Task: estimate the optB88-vdW//rev-vdW-DF2 result for MoI₂ adsorbed on the Mo(110) surface precovered with 10.7 × 10^14 N atoms/cm² (periodic surface cell of 1.12 square nanometres) (remark: the same calculation in rev-vdW-DF2 missed its lab check on clean surfaces; the surface itself rearranges; a bond is so stretched that an adsorbate may be little more than its pieces; an adsorbed state may be short-lived; the layer has a lower arrangement that the search missed).
Answer: change in adsorption energy from the clean surface (positive if weaker) 0.51 eV

Q: What does rev-vdW-DF2 give for N₂ on Ru(0001) in the presence of preadsorbed EtCp (1.9 ligands/nm²) (periodic surface cell of 1.59 square nanometres) (remark: this method missed its lab check on clean surfaces; the clean surface's cell may differ in width)?
A: The change in adsorption energy from the clean surface (positive if weaker) is -0.10 eV.